Calculated properties

AuEr<sub>2</sub> (112) (#62) by r2SCAN → surface energy γ 1.3 J/m2
Pt<sub>2</sub>Rh (#139) by r2SCAN → net magnetic moment μ 0.7 μB per atom
PbTi7O16 (P1), (011) surface by r2SCAN → surface energy γ 1.1 J/m2
Zr<sub>5</sub>As<sub>2</sub>Te<sub>4</sub> (#12) by r2SCAN+D4 (remark: the magnetic order is undecided) → maximum local magnetic moment 0.18 Bohr magnetons, saturation magnetization 0.02 T, Fermi-level spin polarization magnitude 10 %, energy gain of the FM state over the most stable alternative spin configuration 3 meV per magnetic atom
AuO (#12) by r2SCAN+rVV10 → compression modulus 62 GPa
Zn<sub>3</sub>Au<sub>9</sub>Pr (#12) by r2SCAN → compression modulus 122 GPa
BaMoSiO6 (Fddd) by HSE06 → atomic volume 15 Å^3/atom
GaZn<sub>2</sub>CuTe<sub>4</sub> (#121) by HSE06 → E<sub>form</sub> -0.5 eV/atom
ZnMg<sub>8</sub>N<sub>6</sub> (#193), B<sub>N</sub> by r2SCAN, against HSE06's band edges → trap depth of the deepest defect level, relative to the nearest band edge 0.82 eV
Cd<sub>2</sub>HgSe<sub>3</sub> (#9) by HSE06 → computed E<sub>g</sub> (direct) 0.93 eV
GaZnNi (#131) by r2SCAN → modulus of rigidity 57 GPa, elastic modulus 148 GPa
PdBa<sub>2</sub> (001) (#62) by r2SCAN → DFT-r2SCAN adsorption energy of atomic hydrogen -0.65 eV, DFT-r2SCAN adsorption energy of atomic oxygen -2.66 eV, E<sub>ads</sub>(H) − E<sub>ads</sub>(O) (r2SCAN) 2.01 eV
indium oxide hydroxide (InO(OH)) (#31), gap: HSE06, wavelength: 589, thickness: 500 by r2SCAN with independent particles and HSE06's gap → difference in optical absorption threshold between polarizations 0.38 eV, α at λ = 589 nm 0.00 per μm, photovoltaic efficiency limit for an absorber thickness of 500 nm 0.7 %, high-frequency dielectric constant ε<sub>∞</sub> in the independent-particle approximation 3.54, Abbe number V<sub>d</sub> 31.7
Zn<sub>2</sub>CdMgTe<sub>4</sub> (#121) by HSE06 → computed E<sub>g</sub> (direct) 2.21 eV, computed E<sub>gap</sub> with SO coupling 1.91 eV
NaCaSiO3(OH) (P21) by G0W0@r2SCAN → computed G₀W₀ gap 7.81 eV
ecandrewsite (zinc metatitanate) by r2SCAN → static relative permittivity ε<sub>r</sub> screening a point charge 24.2
Ba<sub>3</sub>GeO<sub>5</sub> (#140) by r2SCAN → ρ 6.02 g/cm^3, ΔE vs. competing phases -9 meV per atom, energy of cohesion 5.42 eV/atom [expt.: Ba3GeO5 (tetragonal): density 5.79 g/cm³]
barium metatantalate (BaTa<sub>2</sub>O<sub>6</sub>) (#162) by r2SCAN → ion-clamped dielectric constant 3.70, lowest optical phonon frequency at Γ 17 cm⁻¹, highest phonon frequency at Γ with the non-analytical term correction 773 cm⁻¹
Au<sub>2</sub>SrGe<sub>2</sub> (#139) by LDA → compression modulus 88 GPa
Y3MnB7 (Cmcm, no. 63) by r2SCAN → modulus of rigidity 150 GPa, elastic modulus 345 GPa
ordered Ga<sub>1.5</sub>Al<sub>0.5</sub>O<sub>3</sub> (#2), Ni<sub>i</sub> by r2SCAN, against HSE06's band edges → position of the defect's donor level below E<sub>CBM</sub> 1.28 eV, trap depth of the deepest defect level, relative to the nearest band edge 1.91 eV
InMg<sub>2</sub>AgSe<sub>4</sub> (#8), F<sub>i</sub> by the study of a defect (r2SCAN+rVV10, against HSE06's band edges) → mid-gap defect formation energy in the most favourable chemical-potential limit 0.58 eV, interstitial formation energy at mid-gap (elemental reference) -3.79 eV
CuMgAs (013) (#62) by r2SCAN → surface energy γ 0.8 J/m2
SrY2Te4 (P2/m) by HSE06 → computed band-gap energy 1.3 eV